{"formula": "aluminium monoxycarbide(11-20) surface", "sg": "P-6m2", "case": "d_slab = 8.6 Å", "xc": "r2SCAN+rVV10", "remark": "doubtful: it includes the strain energy of another functional's geometry", "surface formation energy [J/m²]": 1.58}
{"formula": "O3-type sodium thiochromite(11-20) surface", "case": "d_slab = 7.1 Å", "xc": "PBEsol", "highest spin moment of any atom [μ_B]": 2.693}
{"formula": "diantimony trisulfide", "sg": "R-3m", "case": "neutral S-on-Sb antisite, 35-atom simulation cell, +1.5% equibiaxial strain parallel to (0001)", "xc": "PBE+D3(BJ)", "average outward displacement of the defect's nearest neighbors [Å]": -0.005, "max. displacement of host atoms [Å]": 0.153}
{"formula": "diamond cubic elemental silicon(001) surface", "sg": "Fd-3m", "case": "film thickness: 5.4 Å, termination: H", "xc": "PBEsol", "VBM depth below vacuum [eV]": 5.36}
{"formula": "CrCo₂Al(110) surface", "sg": "Fm-3m", "case": "d_slab = 4.0 Å", "xc": "WC", "magnetization M [Bohr magnetons per atom]": 0.00}
{"formula": "diindium trioxide(001) surface", "sg": "C2/c", "case": "d_slab = 10.6 Å", "xc": "PBEsol", "surface formation energy [J/m²]": 0.88}
{"formula": "YScAlN₃(11-20) surface", "sg": "P3m1", "case": "d_slab = 9.6 Å", "xc": "PBE", "calculated VBM–CBM gap [eV]": 1.08}
{"formula": "ZrTiC₂", "sg": "R-3m", "case": "W replacing Ti, with 25% tungsten", "xc": "WC", "density of electronic states g(E) within roughly 0.4 eV on either side of the Fermi level [states/eV per atom]": 0.265}
{"formula": "CaPd₂Ge₂(100) surface", "sg": "I4/mmm", "case": "d_slab = 8.7 Å", "xc": "r2SCAN", "remark": "doubtful: it includes the strain energy of another functional's geometry", "surface formation energy [J/m²]": 1.07}
{"formula": "Ni5PtSi3", "sg": "Amm2", "xc": "MACE-MPA-0 (machine-learned potential)", "remark": "doubtful: it relaxed to a cell whose proportions differ from the given one's by over 8%", "B0 [GPa]": 183}
{"formula": "Ga2NP", "sg": "P3m1", "case": "(11-20) surface, 5.3 Å film", "xc": "r2SCAN", "remark": "doubtful: it includes the strain energy of another functional's geometry", "surface formation energy [J/m²]": 0.70}
{"formula": "Cd₂SO", "sg": "P4/mmm", "xc": "PBEsol", "Debye temperature from elastic constants [K]": 324.1}
{"formula": "Ga₂AsSb", "sg": "P3m1", "xc": "r2SCAN", "length of lattice vector a [Å]": 4.162, "cell length c [Å]": 6.875, "crystallographic density Dx [g cm⁻³]": 5.412, "average nearest-neighbor distance ⟨dNN⟩ [Å]": 2.512, "minimum interatomic distance [Å]": 2.466}
{"formula": "Mg₃ZnS₄(110) surface", "sg": "P4/mmm", "case": "d_slab = 12.7 Å", "xc": "HSE06@PBE", "VBM depth below vacuum [eV]": 5.87}
{"formula": "Ga2BAs3", "sg": "P3m1", "xc": "PBE", "volume [Å3/atom]": 20.6}
{"formula": "Li₄Ag₂PbBi(11-20) surface", "sg": "R3m", "case": "d_slab = 9.4 Å", "xc": "PBE+D3(BJ)", "vacuum work function [eV]": 4.03}
{"formula": "hafnium titanate(110) surface", "sg": "Pmc2₁", "case": "d_slab = 3.6 Å", "xc": "LDA+U", "remark": "doubtful: it includes the strain energy of another functional's geometry", "surface formation energy [J/m²]": 0.65}
{"formula": "Ge₂SnN₄", "sg": "Pm", "xc": "PET-OMAD-S (machine-learned potential)", "formation energy from the elements [eV per atom]": -0.02}
{"formula": "GeScSbTe4", "sg": "R3m", "xc": "rev-vdW-DF2", "length of lattice vector a [Å]": 4.212, "cell length c [Å]": 41.48, "crystallographic density Dx [g cm⁻³]": 5.860, "average nearest-neighbor distance ⟨dNN⟩ [Å]": 2.897, "mean bond length at the Sc site for 6-fold coordination [Å]": 2.947}
{"formula": "cadmium monosulfide", "case": "slab model of the (11-20) surface, around 8 angstroms thick, outermost sulfur swapped out for tellurium", "xc": "LDA", "VBM depth below vacuum [eV]": 5.82}
{"formula": "Sc2O3", "sg": "P-3m1", "case": "(0001) surface, 11.1 Å film", "xc": "PBE", "VBM depth below vacuum [eV]": 6.91}
{"formula": "2H-tungsten(IV) telluride", "case": "2D slab, N = 4 layers", "xc": "SCAN", "electron affinity [eV]": 3.75}
{"formula": "SnSi₄C₅", "sg": "R3m", "case": "neutral Sn-on-Si antisite (site 4 of 4), 40-atom host supercell, chemical potentials taken from the elemental phases", "xc": "PBE", "remark": "doubtful: it includes the strain energy of another functional's geometry", "formation enthalpy [eV]": 2.90}
{"formula": "PbSbAsO₆", "sg": "P312", "xc": "PBEsol", "formation energy from the elements [eV per atom]": -1.39}